DFT results

| Compound | System | Method | Remark | Result |
|---|---|---|---|---|
| reaction ReBr5(g) → ReBr4(g) + Br(g) | - | PBE0-D3(BJ)//ωB97X-D3(BJ) | not checked against measurements | D_0 2.12 eV |
| C_O in an amorphous-HfO2 stack between TiN(001) electrodes carrying 5.2×10¹⁴ additional O per cm² | in the electrode's outer plane at interface 1, at a site bonded to 1 Hf + 1 Ti, 8.6×10¹³ per cm² | HSE06 hybrid DFT | one site in one model; the defect moves or rebonds away from this site | charge state of the C atom by Bader charge partitioning -0.86 e |
| 2×1-reconstructed Ge(001), otherwise H-terminated | reaction Cl* + H* → HCl(g) (recombinative desorption) with one atom from each of two neighbouring top atoms that aren't dimerised (GeH-Cl and GeH-H), 2.56 nm² cell | r2SCAN+rVV10 | not checked against measurements | reaction energy ΔEr to the isolated products 0.57 eV; surface reaction energy excluding product desorption 0.41 eV; desorption energy of the gas-phase product 0.16 eV |
| graphite(0001) | one impact of a neutral 5 eV Ar atom, incident at 60° from the normal, on a line that passes 1.42 Å from C at the top and 1.17 Å from C at the top, slab at 0 K, depths below the host's highest atom, negative above it | r2SCAN molecular dynamics | the total energy wasn't well conserved; one trajectory, not a mean | projectile's kinetic energy 1.3 fs into the simulation 5.03 eV; projectile's kinetic energy 15.6 fs into the simulation 4.99 eV; projectile's kinetic energy 28.6 fs into the simulation 4.80 eV; projectile's kinetic energy 41.6 fs into the simulation 4.43 eV; projectile's kinetic energy 57.2 fs into the simulation 3.91 eV; projectile's kinetic energy 65 fs into the simulation 3.67 eV |
| gas-phase reaction AuI → Au + I | - | a collision-limit estimate on ωB97M-V//PBE0-D3(BJ) | not checked against measurements | log10 of an upper bound on the high-pressure rate constant in s⁻¹ at 200 °C -9.4; log10 of an upper bound on the high-pressure rate constant in s⁻¹ at 300 °C -5.3; log10 of an upper bound on the high-pressure rate constant in s⁻¹ at 400 °C -2.4 |
| tetragonal P42/nmc HfO2 (100) film sandwiched between Mo(110) electrodes under short-circuit conditions | 8 cation planes thick, clamped to the polar phase's lattice, pseudocubic indices, fourfold axis in the plane along the polar phase's long axis, bcc Mo strained to fit the film, abrupt single-domain model | RPBE on r2SCAN+rVV10 geometries | not checked against measurements | energy relative to the same capacitor with the film in the polar phase 86 meV per formula unit; part of the energy relative to the polar capacitor that comes from the two interfaces and the field 0.01 J/m² |
| amorphous phase of In-Ga-Zn-O with 1:2:1 cation stoichiometry | H atom (of a hydroxyl; nearest O at 0.973 and 2.09 Å; its O has Zn at 2.03 Å (which has 4 O), In at 2.14 Å (6 O), In at 2.44 Å (6 O)) at interstitial H (charge +1; as a hydroxyl; nearest metals Zn at 2.4 Å, In at 2.6 Å, In at 2.6 Å, Ga at 2.9 Å and Ga at 3.0 Å) | LAK on r2SCAN geometries | such values missed their lab check, which had only other elements; a learned potential made the glass | ²H quadrupole coupling C_Q (eQV_zz/h) 0.274 MHz; EFG tensor asymmetry 0.07 |
| lone Mo adatom on W-terminated WC(0001) with nothing else adsorbed | - | r2SCAN+rVV10 | this method missed its lab check on metal adatoms | E_ads (vs. isolated atom, negative = bound) -4.573 eV |